First-principles data

r2SCAN meta-GGA gives the neutral Te self-interstitial in ordered Sn₀.₃₇₅Ge₀.₆₂₅Se₀.₁₂₅Te₀.₈₇₅ in No. 1 (32-atom cell, from the pure elements) (remark: doubtful: it includes the strain energy of another functional's geometry) a formation energy E_f of 3.35 eV.

DFT (PBEsol) gives IrNiSi in No. 216 an elastic stiffness c44 of 68.88 GPa, a Voigt-Reuss-Hill Poisson ratio ν_VRH of 0.342, a polycrystalline longitudinal sound velocity of 5.442 km s⁻¹, a transverse acoustic velocity vT in polycrystalline form of 2.668 km s⁻¹ and a θD from elastic constants of 376.1 K.

optB88-vdW gives Ta substituting for Nb (next to 3 Nb, 1 Ru and 12 V) in Nb3V8Ru in R3m (11.1% Ta) a density of states within about 0.4 eV of the Fermi energy of 0.965 states/eV per atom.

r2SCAN meta-GGA predicts that Ti₃Ir₂NiIn₂Al in No. 38 has a density of states within about 0.2 eV of the Fermi energy of 0.260 states/eV per atom.

HSE06 hybrid DFT predicts that a neutral Ti antisite on the Si site (site 8 of 8) in Zr₂Ti₅NiSi₈ in No. 6 (32-atom cell) has a density of states within about 0.4 eV of the Fermi energy of 0.435 states/eV per atom.

BEEF-vdW predicts that the neutral Ag self-interstitial in Au₁₂Ag₃Cu in No. 123 (32-atom cell, from the pure elements) (remark: doubtful: it includes the strain energy of another functional's geometry) has a formation energy E_f of 4.45 eV.

rVV10 predicts that Pt₂Te₃ in No. 12 has a density of states within about 0.4 eV of the Fermi energy of 0.382 states/eV per atom.

r2SCAN meta-GGA predicts that Ta on the Ge site in chalcopyrite zinc germanium arsenide in No. 122 (10% Ta) has a total spin moment per cell of 1 μ_B and a highest spin moment of any atom of 0.523 μ_B.

DFT (PBEsol) gives As substituting for Te (site 2 of 5) in Pb2Sn8Se5Te5 in P1 (1 in 10) a calculated gap between the highest occupied and lowest unoccupied levels of 0.000 eV.

HSE06 hybrid DFT gives Ag₄Cu in No. 47 a density of states within about 0.2 eV of the Fermi energy of 0.221 states/eV per atom.

DFT (PBEsol) gives Cs2CdGeS3O in P1 an E_f of -1.05 eV atom⁻¹.

BEEF-vdW gives Mn on the Co site in CoNi₃Cu₄ in No. 115 (1 in 4) a density of states within about 0.4 eV of the Fermi energy of 0.935 states/eV per atom, a spin polarization ratio near the Fermi energy of -47.58 %, a total spin moment per cell of 12.63 μ_B and a highest spin moment of any atom of 3.480 μ_B.

WC gives the (100) surface of CaLaZn in I4mm (5.4 Å film) a calculated bandgap energy of 0.00 eV.

r2SCAN+D4 predicts that the (101) surface of LiBiF4 in I41/a (14.3 Å film) has an ionization energy of 7.04 eV.

r2SCAN+D3(BJ) gives ordered Sn₀.₅Ge₀.₅S₀.₅Se₁.₅ in No. 11 a harmonic mean of the directional hole effective masses of 0.495 m₀.

DFT (PBEsol) predicts that a neutral Ga vacancy (10-fold site) in BaIr2PdGa4 in R-3m (32-atom cell) has a density of states within about 0.4 eV of the Fermi energy of 0.412 states/eV per atom.

DFT (PBEsol) predicts that a (110) slab of ScPdNiGa in No. 216 (8.7 Å film) has a surface energy γ of 1.41 J/m².

r2SCAN meta-GGA gives a (100) slab of RbMgMnCl₆ in No. 5 (13.0 Å film) a highest spin moment of any atom of 3.763 μ_B.

HSE12s predicts that a (101̄0) slab of ordered Sn₀.₅Ge₀.₂₅Si₀.₂₅ in No. 164 (3.7 Å film, hydrogen-capped) (remark: doubtful: this k-mesh is coarse for a metal) has an ionization energy of 4.67 eV.

r2SCAN meta-GGA predicts that a (110) thin film of Pd₈Te (about 12 Å thick, with Cu for the outermost Pd) has a WF of 4.35 eV.

DFT (PBEsol) predicts that MgScGa in P31m has a density of states within about 0.4 eV of the Fermi energy of 0.436 states/eV per atom.

r2SCAN meta-GGA gives SrLaAg₂Ge₂ in No. 164 a density of states within about 0.4 eV of the Fermi energy of 0.578 states/eV per atom.

r2SCAN meta-GGA predicts that a neutral S vacancy in Hf4SeS in P-6m2 (24-atom cell) has a density of states within about 0.4 eV of the Fermi energy of 0.482 states/eV per atom.

SG4 predicts that a (001) slab of Ag₈Al in No. 139 (8.1 Å film) has a calculated bandgap energy of 0.00 eV.

DFT (PBEsol) predicts that the (100) surface of Li2EuGeS4 in I-42m (6.5 Å film) has an average nearest-neighbour interatomic distance of 2.342 Å, a slab thickness d between the centres of the outermost atoms of 6.090 Å and a shortest interatomic distance of 2.196 Å.

HSE06 hybrid DFT predicts that Se on the O site in plattnerite (lead dioxide) (1 in 16) has a calculated largest spacing between adjacent energy levels near the Fermi level of 0.355 eV and a calculated gap between the highest occupied and lowest unoccupied levels of 0.355 eV. Experimentally, undoped PbO2 (β, P42/mnm) has an optical gap of 1.7 eV.

r2SCAN+SOC gives a neutral Pd-site vacancy in Ca₂RhPdN in No. 123 (40-atom cell, from the pure elements) (remark: doubtful: it includes the strain energy of another functional's geometry) a formation energy E_f of 0.48 eV.

DFT (PBEsol) gives AgMn₂AsTe₄ in No. 121 (remark: not the ground state) an E_f of 0.14 eV atom⁻¹.

r2SCAN+SOC gives Hf₂PdP₂ in No. 194 a calculated bandgap energy of 0.00 eV.

DFT (PBEsol) predicts that a (100) slab of CdSnZn₂Te₄ in No. 82 (16.3 Å film) has an electron affinity χ of 4.31 eV.

HSE06 hybrid DFT gives the (100) surface of Na2CdGeO4 in I-4 (10.3 Å film) an electron affinity χ of 3.86 eV.

HSE06 hybrid DFT predicts that Pb substituting for Ga in rhombohedral LaGaO3 in R-3c (1 in 8) has a calculated largest spacing between adjacent energy levels near the Fermi level of 2.526 eV, a calculated gap between the highest occupied and lowest unoccupied levels of 0.972 eV, a total spin moment per cell of 1 μ_B and a highest spin moment of any atom of 0.316 μ_B. Measurements on undoped LaGaO3 (orthorhombic perovskite, Pnma) find a band gap of 4.4 eV.